compound, space group, system, method, calculated VBM–CBM gap [eV]
PtNb2S6, P-1, Cm order, PBEsol+DMFT, 0.00